First-principles data

Compound, Space group, System, Method, Result, observed
RuNi2Na3O6, "Fddd, No. 70", -, r2SCAN+U, E_form -1.53 eV atom⁻¹, -
TaRuAgO5, "Pca2_1, No. 29", -, r2SCAN, E_form -1.76 eV atom⁻¹, -
Mn5Sc2, "I4/mmm, No. 139", -, r2SCAN, average volume per atom 17.3 Å³/atom, -
Au2Zn2O3, "P2_1/c, No. 14", -, r2SCAN, magnetization M 0.00 Bohr magnetons per atom, -
NiZr2As2, "P6_3/mmc, No. 194", -, r2SCAN, mass density 7.41 g/cm^3; formation energy with respect to competing phases -32 meV/atom; E_coh 5.50 eV atom⁻¹; total density of states (TDOS) at EF 0.16 per eV per atom, -
aluminium oxide, "Cc, No. 9", (201) surface, r2SCAN, surface energy per unit area 1.21 J m⁻², Al2O3 (phase not stated): mean surface energy 0.905 J/m² (face)
TiAcO3, "Pm-3m, No. 221", -, r2SCAN, E_form -3.50 eV atom⁻¹, -
KBa2Mn2As3, Cmcm, -, r2SCAN, largest site-resolved magnetic moment 4.12 Bohr magnetons; magnetization 0.00 T; ferromagnetic stabilization energy relative to the lowest competing magnetic order -167 meV per magnetic atom, -
La3CuS5, P63/mcm, -, HSE06, calculated band gap Eg 1.60 eV, -
Rh5Mn4C, "P4_2/m, No. 84", -, r2SCAN, E_form -0.21 eV atom⁻¹, -
Ge2WO7, "Immm, No. 71", -, r2SCAN+rVV10, average volume per atom 12.2 Å³/atom, -
Y2SbO5, "P2_1/c, No. 14", -, r2SCAN+rVV10, mass density 5.78 g/cm^3; formation energy with respect to competing phases 111 meV/atom; E_coh 6.25 eV atom⁻¹, -